DFT results

[ωB97X-D3(BJ)] the gas-phase protolysis RuCl4 + HCOOH → Ru(HCOO)Cl3 + HCl: H-O distance (reacting bond in the second reactant) = 0.97 Å, H-O Mayer bond order (reacting bond in the second reactant) = 0.95
[RPBE on r2SCAN geometries] Hf (space group No. 194), migration of the palladium interstitial (remark: not checked against measurements; activation energies built on it missed their lab check): migration barrier (within the (001) plane) = 0.04 eV, migration barrier (in all three dimensions) = 0.18 eV
[r²SCAN] amorphous In-Ga-Zn-O (In:Ga:Zn = 2:3:1), O atom (bonded to 1 In and 2 Ga; to 1 In and 3 Ga without the defect; 2.94 Å from the defect) at an O vacancy holding one H (charge +1; as H on metal; the missing O was bonded to 1 In, 1 Ga and 1 Zn; nearest metals In at 1.7 Å, Zn at 2.1 Å, Ga at 2.4 Å, In at 3.2 Å and In at 3.4 Å) (remark: not checked against measurements; a learned potential made the glass; includes a lasting rearrangement of the glass; without the cell's charged background, about 0.2 eV higher per unit of positive charge; with the core hole its sign may differ): initial-state O 1s binding-energy shift (relative to its element's mean in the defect-free film) = 0.13 eV, initial-state O 1s binding-energy shift (relative to the same atom without the defect) = -0.35 eV
[RPBE on r2SCAN geometries] AlTi2N (space group No. 194), vacancy-assisted tin migration, on Al's site, paired with a vacancy of Al (remark: the same calculation in r2SCAN missed its lab check): activation energy of diffusion at a fixed vacancy concentration = 0.44 eV
[r2SCAN molecular dynamics] monolayer of WSe2, one impact of a neutral 50 eV Ar atom, incident along the normal, on a line that passes 1.12 Å from Se at the top and 1.16 Å from W 1.7 Å below the top, slab at 0 K (remark: one trajectory, not a mean): kinetic energy of the atoms that stay (at the run's end, after 548 fs) = 9.33 eV, gain in potential energy (at the run's end, after 548 fs) = 28.00 eV, energy carried off by the damping that stands for the surrounding solid (at the run's end, after 548 fs) = 5.04 eV
[PBEsol] polar o-Hf0.75Zr0.25O2 with 12.5% of the cations replaced by Gd and 3.12% of the O sites left vacant as compensation, stress-free, one quasi-random Hf21Zr7Gd4O62 cell, single domain, axis 1 the long one and 3 along the polarization as counted from fluorite (remark: not checked against measurements): piezoelectric constant d33 = -1.3 pm/V, piezoelectric constant d31 = 2.4 pm/V, piezoelectric constant d32 = -3.2 pm/V, piezoelectric constant d15 = 4.4 pm/V, piezoelectric constant d24 = 10.1 pm/V, piezoelectric constant d33,f of a clamped film (along c) = -1.75 pm/V
[HSE06] m-HfO2, indium–sulfur defect pair (In_Hf–S_O), in its lowest form at each charge (remark: not checked against measurements): transition level above the valence band top at a hydrostatic volume change of -1.5% (+1/-1) = 2.196 eV, transition level above the valence band top at a hydrostatic volume change of +1.5% (+1/-1) = 2.203 eV, transition level above the valence band top at -2% biaxial strain in the (001) plane (+1/-1) = 2.330 eV, transition level above the valence band top at +2% biaxial strain in the (001) plane (+1/-1) = 2.128 eV, transition level above the valence band top at -1% strain under uniaxial stress along [100] (+1/-1) = 2.208 eV, transition level above the valence band top at +1% strain under uniaxial stress along [100] (+1/-1) = 2.188 eV
[PBEsol] polar o-ZrO2 with 12.5% of the cations replaced by Gd and 3.12% of the O sites left vacant as compensation, clamped to the polar phase's (001) plane at -2% biaxial strain, in its own lowest orientation, one quasi-random Zr28Gd4O62 cell (remark: not checked against measurements): shortest edge of the pseudocubic cell = 4.997 Å, middle edge of the pseudocubic cell = 5.173 Å, longest edge of the pseudocubic cell = 5.318 Å
[PBEsol on HSE06 geometries] AlN, substitutional tantalum impurity at the aluminum site (Ta_Al), charge -1, spin 3/2, about Cs symmetry, nucleus: Al with 4 N at 1.82 to 1.90 Å, 3.21 Å from the atom with the most spin, mean of 2 alike (remark: sensitive to the k-mesh; the isotropic part lacks core polarization): isotropic ²⁷Al hyperfine coupling a = 23.9 MHz, axial ²⁷Al hyperfine coupling b (A∥ = a + 2b) = 0.90 MHz
[transition-state theory on RPBE//r2SCAN+rVV10] bare zinc-blende ZnS(110), etch step XeF2(g) → F (on 1 Zn) + XeF (on 1 S) (XeF2 breaking its Xe-F bond), 1.22 nm² cell (remark: not checked against measurements): log10 of the rate of crossing the barrier in s⁻¹ (from the gas at 1 Torr, per free site, 25 °C) = -6.9, log10 of the rate of crossing the barrier in s⁻¹ (from the gas at 1 Torr, per free site, 250 °C) = -3.0, log10 of the rate of crossing the barrier in s⁻¹ (from the gas at 1 Torr, per free site, 600 °C) = -0.8
[r2SCAN-D4/SMD//B3LYP-D4] the aqueous cleavage of the Si-As bond of SiH2(OH)-AsH2 (a cluster model of arsenic-doped silicon) by HF2⁻ with NH4⁺, 3 further explicit waters, etchant at 1 mol/L, its parts already together, associative path (remark: this method missed its lab check; in ωB97M-V/SMD it lies below a neighboring minimum, so is no barrier from that side): Gibbs energy of the second transition state relative to the separated reactants (Si-As breaks and H transfer, 25 °C) = 30.7 kJ/mol
[LDA] orthorhombic (oIII, Pca2_1) Hf0.5Zr0.5O2 with 3.12% of its oxygen sites left vacant without charge compensation, (111) film at 0% biaxial strain, one quasi-random Hf16Zr16O62 cell, uniform polarization reversal through the tetragonal structure (remark: not checked against measurements): switching barrier = 62.1 meV per formula unit, energy of the reversed state relative to the start, with the dopants left in place = 0.7 meV per formula unit, spontaneous polarization (half the charge switched along c) = 59.1 μC/cm²